## RbAgCu2H4 (F-43m)
HSE06 results
calculated bandgap: 0.79 eV

## Sr2LaFe3O9 (No. 164), +1% biaxial strain in the (0001) plane
HSE06 results
calculated bandgap: 0.00 eV

## C2H6Hg (P21/c), at 2 GPa
PBEsol+D3(BJ) results
calculated bandgap: 3.78 eV

## In2Al2As3Sb (No. 42)
HSE06 results
calculated bandgap: 1.17 eV

## V8CrMo (No. 12), on the lattice of TaV8Mo
PBEsol results
calculated bandgap: 0.00 eV

## Cu2ZnGeSTe3 (No. 38)
HSE12 results
calculated bandgap: 0.00 eV

## NaIn4I5 (No. 166)
HSE06 results
calculated bandgap: 1.97 eV

## S (Pm-3m)
GW (G0W0@PBEsol) results
calculated bandgap: 0.00 eV
experiment: S (Fddd): band gap 2.65 eV (298 K)